formula  space group  method  ΔHf [eV atom⁻¹]
CrMnKF6  F-43m  r2SCAN meta-GGA  -3.07